Calculated properties

HSE06 predicts that AgPd2S4 in P2/m has a calculated electronic band gap of 0.65 eV.